a single Al adatom on Mo(100) by DFT-PBEsol => minimum adatom–Mo distance at the TS of the lowest-barrier hop 2.50 Å, transition-state height above the clean surface's topmost atom, for the lowest-barrier hop 1.14 Å, Bader charge at the transition state of the lowest-barrier hop 0.68 e, absolute value of the Hirshfeld-projected spin moment on the adatom, easiest-hop TS 0.00 μB